DFT results

Q: What does LDA give for zinc-blende indium(III) phosphide (#216)?
A: The calculated bandgap energy is 0.48 eV.
As measured, it has a band gap of 1.35 eV (cubic (-43m)).

Q: What does LDA give for Ge2Ga2Te5 (#164)?
A: The calculated bandgap energy is 0.00 eV.

Task: estimate the HSE06+D3(BJ)-ATM result for In2Ga2SbAsBi2 (R3m).
Answer: calculated bandgap energy 0.00 eV

Q: What does r²SCAN give for α-TiPt (100) (11.4-Å-thick slab)?
A: The calculated bandgap energy is 0.00 eV.

Task: estimate the PBE result for AgNiCuAl (110) (#99) (8.2-Å-thick slab).
Answer: calculated bandgap energy 0.00 eV

Q: What does r²SCAN give for ordered MgSn0.5Ge0.5O3 (#146)?
A: The calculated bandgap energy is 4.02 eV.

Task: estimate the HSE06 result for PbLi2Sn (110) (#225) (7.4-Å-thick slab).
Answer: calculated bandgap energy 0.00 eV

Q: What does PBE0@PBE give for ordered Mg0.5Cd0.5S0.5Te0.25Se0.25 (#35)?
A: The calculated bandgap energy is 2.83 eV.

Task: estimate the r²SCAN result for Hf6CN5 (100) (#12) (20.3-Å-thick slab).
Answer: calculated bandgap energy 0.00 eV

Task: estimate the PBEsol result for ZnSiCS (11-20) (#160) (8.2-Å-thick slab).
Answer: calculated bandgap energy 0.76 eV

Q: What does optB88-vdW give for Ca3BN3 (#123)?
A: The calculated bandgap energy is 0.62 eV.

Task: estimate the HSE06@PBE result for AlB2N3 (010) (#9) (8.0-Å-thick slab).
Answer: calculated bandgap energy 3.75 eV

Q: What does PBE give for BTaO4 (I41/amd)?
A: The calculated bandgap energy is 3.61 eV.

Q: What does LDA give for a sheet of GeH (P-3m1) (2 layers)?
A: The calculated bandgap energy is 1.10 eV.

Q: What does HSE06 give for ordered Hf0.5Ti0.5O2 (100) (#119) (7.8-Å-thick slab)?
A: The calculated bandgap energy is 4.59 eV.
Experimentally, Hf0.5Ti0.5O2 (orthorhombic, Pbcn) has an optical gap of 3.42 eV (nanostructure, nanocrystalline sputtered film, allowed indirect transition, optical transmission).

Q: What does PBE0@PBE give for Mg2SO (110) (#123) (19.4-Å-thick slab)?
A: The calculated bandgap energy is 5.10 eV.